Calculated properties

the gas-phase dissociation SiH2MeCl → SiH2Cl + CH3 was studied in ωB97M-V//ωB97X-D3(BJ) (remark: not checked against measurements), where its dissociation energy at 0 K equals 3.94 eV.
the PdBr + O channel of gas-phase PdOBr dissociation was studied in B2GP-PLYP-D3(BJ)//ωB97X-D3(BJ) (remark: not checked against measurements), where its dissociation energy at 0 K equals 2.30 eV.